First-principles data

| Formula | Space group | Case | Method | E<sub>vac</sub> − E<sub>VBM</sub> [eV] |
|---|---|---|---|---|
| tetragonal CdCN<sub>2</sub> (cadmium cyanamide) | I-42d | (1 1 0) facet, d<sub>slab</sub> = 13.8 Å | DFT-PBEsol | 5.98 |